DFT results

* Ag5Al3 in R3m: EAM (force field) volume 16.8 Å³ per atom
* Ag<sub>7</sub>AuGe<sub>2</sub>Sb in Cm: HSE volume 18.4 Å³ per atom
* gallium germanide Ga<sub>5</sub>Ge in Cmmm: DFT-LDA volume 17.4 Å³ per atom
* Au2Rh2Ge2Se5S3 in Cm: r²SCAN volume 20.4 Å³ per atom
* Ti-Al-Ga compound Ti<sub>9</sub>AlGa<sub>5</sub> in Cm: GGA-PBEsol volume 15.6 Å³ per atom
* LuHOSe in P21/m: MACE-MPA-0+D3(BJ) (machine-learned potential) volume 15.3 Å³ per atom
* Cd4HgS4Te in Imm2: r²SCAN volume 27.3 Å³ per atom
* Cu-Zn-Al compound Cu<sub>6</sub>Zn<sub>5</sub>Al in Cmmm: r²SCAN+rVV10 volume 12.3 Å³ per atom
* Au<sub>2</sub>CuAgGe<sub>8</sub>P<sub>8</sub> in P2: r²SCAN volume 19.0 Å³ per atom
* Cd5STe3Se in Pm: r²SCAN volume 31.9 Å³ per atom
* Rb<sub>2</sub>PdBr<sub>2</sub>ClI in Amm2: HSE volume 39.5 Å³ per atom
* CoGe2 in Fm-3m: GGA-PBEsol volume 14.5 Å³ per atom